Computed values

[PBEsol ΔSCF on r2SCAN+rVV10 geometries] hydroxylated cubic bixbyite Y2O3(111) (3.1 bridging OH/nm²), Cl atom (bonded to 3 Y of the surface) of reacted SiMe3Cl (split into C3H9Si (on O) and Cl (on Y)), θ = 0.52 nm⁻² (remark: not checked against measurements; other products may be lower): Cl 2p3/2 core-electron binding energy (CEBE) shift referenced to Cl attached to Si in an isolated Si(CH3)3Cl molecule = -2.99 eV
[DFT-HSE06] ordered Hf0.5Zr0.5O2 (Pc), H–Mg defect pair (H_i–Mg_Hf), total magnetic moment 1 μB for q = 0 and 0 μB for q = -1, metastable configuration at q = 0 (remark: one charge is never the lowest (negative U); the host itself traps this carrier about as well): acceptor level (0/−1) above E_v = 0.71 eV, acceptor level (0/−1) below E_c = 4.91 eV